First-principles data

## CoSn2 (I4/mcm)
PBE results
density of states within about 0.2 eV of the Fermi level: 0.484 states/eV per atom

## rhombohedral Co9WTa2 (R-3m), (0001) surface plane, film thickness 6.1 Å
PBEsol results
density of states within about 0.2 eV of the Fermi level: 1.496 states/eV per atom

## Heusler InAu2Lu, (110) surface plane, film thickness 9.8 Å
PBE results
density of states within about 0.2 eV of the Fermi level: 0.536 states/eV per atom

## 1T-TiSe2, two-dimensional crystal, 1-layer slab
PBE+D2 results
density of states within about 0.2 eV of the Fermi level: 0.288 states/eV per atom

## HfVS4 (P2/m)
PBE+D3(BJ) results
density of states within about 0.2 eV of the Fermi level: 0.462 states/eV per atom
spin polarisation near the Fermi level: 87.24 %
largest spin moment on one atom: 1.022 μB

## L10 NiPd (P4/mmm), (110) surface plane, film thickness 5.6 Å
PBEsol results
density of states within about 0.2 eV of the Fermi level: 1.708 states/eV per atom
spin polarisation near the Fermi level: -68.50 %
largest spin moment on one atom: 0.899 μB

## cubic ZnAg3 (Pm-3m), (111) surface plane, film thickness 4.6 Å
PBE results
remark: doubtful
density of states within about 0.2 eV of the Fermi level: 0.354 states/eV per atom

## tetragonal CuZrTa (I4mm), (100) surface plane, film thickness 7.2 Å
r2SCAN+SOC results
density of states within about 0.2 eV of the Fermi level: 0.975 states/eV per atom

## TiC, (001)-oriented film, ≈9-Å-thick layer
LDA results
density of states within about 0.2 eV of the Fermi level: 0.175 states/eV per atom

## orthorhombic Nb2Ti3N5 (Immm)
PBEsol results
density of states within about 0.2 eV of the Fermi level: 0.443 states/eV per atom

## monoclinic Ni5Pd (P2/m), (001) surface plane, film thickness 12.2 Å
vdW-DF-cx results
density of states within about 0.2 eV of the Fermi level: 1.774 states/eV per atom
spin polarisation near the Fermi level: -80.70 %
largest spin moment on one atom: 0.737 μB

## rhombohedral Sn2Si3C4Ge (R3m), (11-20) surface plane, film thickness 6.8 Å
LDA results
density of states within about 0.2 eV of the Fermi level: 0.180 states/eV per atom